Calculated properties

We ran DFT (LDA) on Sn$_3$S$_4$Se$_2$ [No. 12] (remark: doubtful: it includes the strain energy of another functional's geometry) and found that its formation energy is -0.45 eV per atom.
When L12 TaCo3 [Pm-3m] is calculated with DFT-HSE06, the formation energy is 0.22 eV per atom.
When lanthanum(III) selenide [No. 62] is calculated with DFT-PBEsol, the highest zone-centre vibration of the computed cell is 200.0 cm⁻¹.
When V$_2$MoCu intermetallic [No. 225] is calculated with DFT-PBEsol, the bulk modulus is 211 GPa.
When LiZrRhGe (lithium zirconium rhodium germanide) [No. 216] is calculated with PET-MAD-S 1.6 (machine-learned potential), the lowest optical phonon at the zone centre (negative if imaginary) is 153.1 cm⁻¹.
We ran DFT-PBEsol on ordered In$_{1.5}$Ga$_{0.5}$S$_2$Te [No. 8] and found that its density of states within about 0.2 eV of the Fermi level is 0.083 states/eV per atom.
When MoRu$_2$Ni intermetallic [No. 187] (at a pressure of 6 GPa) is calculated with HSEsol, the computed band gap is 0.00 eV.
We ran SevenNet-l3i5 (machine-learned potential) on ScZrInGa intermetallic [No. 99] (remark: doubtful: it relaxed to a cell whose proportions differ from the given one's by over 8%) and found that its formation energy is -0.51 eV per atom.